Within LDA, the (110) facet of AlNiP [F-43m, #216] (7.7 Å film) is found to have a workfunction of 4.59 eV.
Within rMS-RPBEl, the (110) facet of AlAg3Au4 [P4/mmm, #123] (10.5 Å film) is found to have a workfunction of 4.42 eV.
The (100) facet of InAuNi2 [I-4m2, #119] (7.6 Å film) was studied in LDA, where its workfunction equals 4.59 eV.
The (010) facet of In2Te [Cmcm, #63] (6.5 Å film) was studied in r2SCAN+SOC, where its workfunction equals 4.53 eV.
A (11-20) film of CuCoS2 (about 12 Å thick (on the ordered crystal's own axes), with Ni for the outermost Co) was studied in LDA, where its workfunction equals 5.40 eV.
Within r2SCAN, a (100) thin film of Al6Ni3PtCo2 (about 12 Å thick ({102} on the underlying tetragonal axes), with Ru for the outermost Co) (remark: doubtful) is found to have a workfunction of 4.86 eV.
The (10-10) facet of CuPt3 [R-3m, #166] (4.7 Å film) was studied in PBEsol, where its workfunction equals 5.69 eV.
Within r2SCAN, the (101) facet of Ag4PdCa5 [P4/mmm, #123] (7.1 Å film) is found to have a workfunction of 3.24 eV.
Within PBEsol, a (10-11) thin film of In4Rh2Ir (about 8 Å thick (on the ordered crystal's own axes)) is found to have a workfunction of 4.15 eV.
The (001) facet of AuTi2 [I4/mmm, #139] (5.6 Å film) was studied in HSE06, where its workfunction equals 4.00 eV.
Within PBEsol, the (110) facet of FeB-type zirconium monosilicide (5.0 Å film) is found to have a workfunction of 4.21 eV.
The (010) facet of TaHf5C6 [C2/m, #12] (4.9 Å film) was studied in r2SCAN, where its workfunction equals 3.47 eV.
Within r2SCAN, the (100) facet of Cr3Mo4 [I4/mmm, #139] (6.0 Å film) is found to have a workfunction of 3.93 eV.
Within SOGGA, the (001) surface of PtSbSe [P213] (6.3 Å film) is found to have a workfunction of 4.64 eV.
Within HSE06, the (100) facet of NiFe2W [I-4m2, #119] (7.2 Å film) is found to have a workfunction of 4.49 eV.
Within r2SCAN, the (110) facet of InNb3 [P4/mmm, #123] (7.2 Å film) is found to have a workfunction of 4.60 eV.
A (100) film of ScIn4N5 (about 7 Å thick ({310} on the underlying cubic axes)) was studied in PBEsol, where its workfunction equals 4.46 eV.
Within BLYP, the (001) facet of NiNbAs [Pnma, #62] (14.4 Å film) is found to have a workfunction of 3.48 eV.
The (100) facet of MnSrGe [P4/nmm, #129] (7.9 Å film) was studied in HSE06 (remark: doubtful), where its workfunction equals 2.86 eV.
The (110) facet of InZnScMg [F-43m, #216] (7.2 Å film) was studied in PBEsol, where its workfunction equals 4.12 eV.
The (100) facet of Pd3Pt2Fe4 [C2/m, #12] (8.0 Å film) was studied in PBEsol+SOC, where its workfunction equals 4.62 eV.
Within r2SCAN+SOC, the (100) facet of Ga2Mg4Sr [Cmmm, #65] (6.8 Å film) is found to have a workfunction of 3.58 eV.
Within r2SCAN, the (001) surface of Hf2CuSi4 [Cmcm] (5.5 Å film) is found to have a workfunction of 4.39 eV.
Within SCAN+rVV10, a two-dimensional (2D) nanosheet of TaSe2 (tantalum diselenide) is found to have a workfunction of 5.58 eV.